First-principles data

Crystal & Space group & Method & Highest magnetic moment on any atom [μ_B] & Saturation magnetic polarisation J$_s$ [T] & Magnitude of the spin polarization at the Fermi level [%] & Energy of the lowest non-ferromagnetic order relative to the ferromagnetic state [meV per magnetic atom] \\
\hline
Mn$_3$Co$_2$ & #166 & OFR2 & 1.98 & 0.00 & 0.00 & -64 \\